Computed values

formula, case, theory, remark, mean cation q_Bader (cation layer 7 from the +P face) [e], mean cation q_Bader (cation layer 8 from the +P face) [e]
unsupported (101) nanosheet comprising 8 cationic layers of orthorhombic Pca21-HfO2, "polar c axis, 1 O replaced by 2 Cl apiece on each surface per 36 Å² cell, faces labeled by the as-cut polarization", r²SCAN+rVV10, "not checked against measurements; the film left that phase as it relaxed, and what it became depends on the search", 2.64, 2.59